[r²SCANh] triclinic CuZn7Ge7TaO24 (space group P1, no. 1): theoretical band gap with spin-orbit coupling = 1.27 eV, density = 7.06 g/cm³, energy above competing phases = 124 meV/atom